DFT results

| Crystal | Space group | Theory | Density of states N(E) averaged over approximately E$_{F}$ ± 0.2 eV [states/eV per atom] | Average band velocity magnitude at E$_{F}$ [10⁵ m/s] | Largest atomic spin magnetic moment [Bohr magnetons] |
|---|---|---|---|---|---|
| TiTaRuCo | P4mm | LDA | 1.104 | 3.024 | 0.000 |